Simulation summary

When TaNbSe4 [P-6m2] is calculated with r2SCAN+rVV10, the largest atomic moment is 0.54 μB, the magnetisation is 0.15 T, the size of the spin polarisation at Fermi level is 47 % and the lead of parallel spins over the best other order is 2 meV per magnetic atom.
We ran r2SCAN on TiWB2 [I4_1md] and found that its bulk modulus is 295 GPa.